Calculated properties

Ru2CeSi2 [#139]; DFT-r2SCAN; magnetic moment per atom: 0.2 μB/atom